Calculated properties

[r2SCAN+rVV10] Bi4VTe7 (space group P-3m1): conduction-band density-of-states effective mass = 0.44 m0, conduction band effective density of states N_c at 300 K = 7.3e+18 cm⁻³, energy separation to the next conduction band of the same spin = 0.11 eV, opposite-spin CB edge relative to the overall CB minimum = 0.01 eV, effective mass of a hole (m*_h) = 1.8 m0, hole density-of-states effective mass = 3.2 m0